We ran r²SCAN+rVV10 on amorphous (HfO2)0.606(Ta2O5)0.143(SiO2)0.251 (remark: a learned potential made the glass) and found that its Born effective charge averaged over Hf atoms is 4.94 e, its Born effective charge averaged over O atoms is -2.25 e, its Born effective charge averaged over Si atoms is 3.68 e and its Born effective charge averaged over Ta atoms is 5.44 e.
When amorphous Ge29As34Te37 is calculated with r²SCAN with HSE06's shift (remark: a learned potential made the glass; this method failed a lab check: Tauc gap, between like materials), the calculated optical gap E_opt from Tauc extrapolation is 0.571 eV.